ZnBe4(CN2)5 [C2]
functional: r2SCANh
calculated bandgap: 4.78 eV